compound	case	method	result
bimolecular gas-phase exchange VCl₄ + Al(CH₃)₃ → V(CH₃)Cl₃ + Al(CH₃)₂Cl	-	ωB97X-D3(BJ)	V–Cl bond distance (reacting bond, first reactant) 2.12 Å; Mayer bond order of the first reactant's reacting vanadium–chlorine bond 1.20; Hirshfeld atomic charge on vanadium in reactant 1 0.34 e; Al–C interatomic distance for the bond undergoing reaction in the second reactant 1.96 Å; Al-C Mayer BO (reacting bond, reactant 2) 1.05; Hirshfeld atomic charge q(Al) in the second reactant 0.59 e
gaseous VCl2⁻	quintet, anion of: vanadium dichloride	ωB97X-D3(BJ)	distance from central V to ligand Cl 2.343 Å; ∠Cl–V–Cl 180 degrees
the reactant complex of the gas-phase ligand exchange VCl4 + Al(CH3)3 → V(CH3)Cl3 + Al(CH3)2Cl	doublet	ωB97X-D3(BJ)	V–Cl distance (bond broken in the reaction) 2.16 Å; Mayer bond order of the V–Cl bond broken in the reaction 1.04; Al–C distance (bond broken in the reaction) 1.97 Å; Mayer bond order of the Al–C bond broken in the reaction 1.03; distance between the V and C atoms that become bonded in the reaction 3.64 Å; V–C Mayer BO (bond made in the reaction) 0.03
the transition state of the gas-phase ligand exchange VOCl3 + Zn(C2H5)2 → VO(C2H5)Cl2 + Zn(C2H5)Cl	singlet path	ωB97X-D3(BJ)	r(V–Cl) for the bond being broken 2.19 Å; Mayer bond order for the V-Cl bond being cleaved 1.01; r(Zn–C) for the bond being broken 1.99 Å; Mayer bond order for the Zn-C bond being cleaved 0.81; forming V–C bond length 2.90 Å; Mayer bond order of the forming V-C bond 0.22
gas-phase insertion pathway from VCl₄ + SiH₂ to V(SiH₂Cl)Cl₃	-	ωB97X-D3(BJ)	V···Cl separation in the product after cleavage of this bond 3.64 Å; residual V···Cl Mayer bond order in the product after cleavage of that bond 0.04; length of the newly formed V–Si bond in the product 2.42 Å; Mayer bond order between the newly bonded V and Si atoms in the product 0.91; length of the newly formed Si–Cl bond in the product 2.05 Å; Mayer bond order between the newly bonded Si and Cl atoms in the product 1.14
gaseous VCl3(NMe2)	-	PBE0-D3(BJ)	r(V-Cl) between the central atom and the ligand 2.159 Å; r(V-N) between the central atom and the ligand 1.785 Å; intrinsic atomic orbital (IAO) charge of the central V atom 1.19 e; atoms-in-molecules (AIM) charge of the central V atom 1.88 e
VOCl₃ + SiH₄ → VO(SiH₃)Cl₂ + HCl (silylation, gas phase)	-	ωB97X-D3(BJ)	V–Cl bond distance (reacting bond, first reactant) 2.12 Å; Mayer bond order of the first reactant's reacting vanadium–chlorine bond 1.12; Hirshfeld atomic charge on vanadium in reactant 1 0.45 e; H–Si interatomic distance for the bond undergoing reaction in the second reactant 1.48 Å; H-Si Mayer BO (reacting bond, reactant 2) 0.96